Calculated properties

HSE06-D3(BJ)//r2SCAN+rVV10 with a CCSD(T) cluster correction gives the etch step (*O)Si(OH)3 + H2O(g) + H2O(g) → *OH + H2O(g) + Si(OH)4(g) (H2O breaking the last Si-O back bond, with a second H2O as the proton's relay; once the site has reacted with 2 H2O) on amorphous SiO<sub>2</sub> with 1.4 × 10¹⁴ free OH groups/cm² (at the Si that starts bonded to O at 1.62, O at 1.62, O at 1.63 and O at 1.64 Å, whose 1.64 Å bond breaks, 1.45 nm² cell) (remark: r2SCAN+rVV10 missed its lab check on barriers; a higher saddle may lie on the way; one patch of a glass that a learned potential made; one site of one small amorphous model; the surface is metastable, as it has a lower form) an energy barrier from the adsorbed reactants to the transition state of 1.30 eV, a transition-state energy relative to the separated reactants of 0.19 eV, an E(TS) − E(adsorbed products) of 0.86 eV and a largest forward energy span between any two states of the reaction profile, including desorption of 2.07 eV.